DFT results

Mn2Fe (C2/c) by HSE03 => theoretical band gap 0.00 eV